{"compound": "YAlO3", "space_group": "Pnma", "system": "Mg on Y's site", "method": "r²SCAN with HSE06 band edges", "number of unpaired electrons in the +1 charge state": 0.00, "number of unpaired electrons in the 0 charge state": 1, "number of unpaired electrons in the -1 charge state": 0.00}